Calculated properties

At the hybrid DFT (HSE06) level, Ir2PdIn3 (P4/mmm) shows a volume of 16.9 Å³/atom.
According to r²SCAN+D3(BJ), ordered GaSe0.5S0.5 (R3m, No. 160) (+1% biaxial strain in the (0001) plane) has a volume of 23.2 Å³/atom.
At the DFT (PBEsol) level, MnAu2GeS4 (I-4, No. 82) shows a volume of 20.8 Å³/atom.
According to TM, Mg2GeSe4 (Fd-3m, No. 227) (at 1.5 GPa) has a volume of 22.2 Å³/atom.
According to DFT (PBEsol), MoZr2 (C2/m, No. 12) has a volume of 19.4 Å³/atom.
At the hybrid DFT (HSE06) level, BiBa4Sb3O10 (P1, No. 1) shows a volume of 18.6 Å³/atom.
At the DFT (PBEsol) level, NiHfLa (P4/nmm, No. 129) shows a volume of 22.0 Å³/atom.
According to DFT (r2SCAN), NiPtIrTa (I-4m2, No. 119) has a volume of 14.3 Å³/atom.
According to DFT (PBEsol), In5Tl3S4 (P3m1, No. 156) has a volume of 25.8 Å³/atom.
At the mBEEF level, Na3TeF (Pm-3m, No. 221) (-1.6% biaxial strain in the (001) plane) shows a volume of 19.6 Å³/atom.
According to DFT (r2SCAN), AlY2N3 (Immm, No. 71) has a volume of 12.7 Å³/atom.
According to LAK, AcCsTeSe (R3m, No. 160) has a volume of 44.0 Å³/atom.
According to DFT (r2SCAN), MgSr3O (Pm-3m, No. 221) has a volume of 29.9 Å³/atom.
According to SevenNet-l3i5 (machine-learned potential), ordered Ge0.3Si0.7 (Imm2, No. 44) has a volume of 21.4 Å³/atom.
At the DFT (r2SCAN) level, GaSn2CuO4 (C2/m, No. 12) (+1% uniaxial strain along [001]) shows a volume of 14.1 Å³/atom.
According to DFT (PBEsol), SrPt2Hg3 (P6/mmm) has a volume of 22.0 Å³/atom.